{"compound": "a-In2O3", "system": "In atom (with a share of the trapped electrons; neighbours O at 2.08, 2.20, 2.23 and 2.27 Å; nearest metal In at 3.09 Å; 1.98 Å from the defect) at an O vacancy (charge 0; the missing O was bonded to 4 In; nearest metals In at 1.7 Å, In at 2.0 Å, In at 2.3 Å, In at 2.7 Å and In at 3.4 Å)", "method": "HSE06 on r2SCAN geometries", "remark": "such values missed their lab check, which had only other elements; a learned potential made the glass", "¹¹⁵In C_Q [MHz]": -144, "electric field gradient asymmetry parameter": 0.81}
{"compound": "indium gallium oxide (amorphous, 2 In per 1 Ga)", "system": "In atom (bonded to 5 O; to 6 O without the defect; 1.98 Å from the defect) at an O vacancy with one H 4.3 Å away (charge -1; as H on metal; the missing O was bonded to 2 In and 1 Ga; the metals nearest to the vacant site are In at 1.8 Å, In at 2.0 Å, In at 2.2 Å, In at 2.3 Å and In at 3.8 Å)", "method": "LAK on r2SCAN geometries", "remark": "such values missed their lab check, which had only other elements; a learned potential made the glass; it may ionize in a larger cell; metals trap two of the electrons, and in HSE06 such forms are almost never as stable as charge +1", "¹¹⁵In C_Q [MHz]": -152}